Computed values

We ran PBEsol ΔSCF on r²SCAN+rVV10 geometries on a C atom (in C16H36MgN4; bonded to 2 N and C; one of 2 alike) of reacted bis(N,N'-diisopropylacetamidinato)magnesium (turned into C16H36MgN4 (with H2 from the slab, on O)) on (101) face of alpha-cristobalite SiO₂ carrying 4.9 hydroxyls per square nanometre as single silanols (coverage 0.61 per nm²) (remark: its lab check passed, but had no case like this; other products may be lower) and found that its C 1s XPS binding energy referred to the vacuum level of the surface before adsorption and calibrated to a single measured peak is 292.97 eV.
We ran PBEsol ΔSCF on r²SCAN+rVV10 geometries on a C atom (bonded to 3 H and C; one of 4 alike) of intact adsorbed SiH3(NiPr2) on bare Ru(0001) (coverage 0.99 per nm²) (remark: its lab check passed, but had no case like this; at best metastable, as a reacted form is lower) and found that its C 1s BE (vs. E_F, one-point calibration to experiment) is 284.05 eV.